Computed values

Ga3AlIn2Sb6 [Cm, No. 8] / rev-vdW-DF2 (remark: doubtful: it includes the strain energy of another functional's geometry) / mixing enthalpy with respect to Cm GaAlSb2 and Cm GaInSb2: 1.386 meV per atom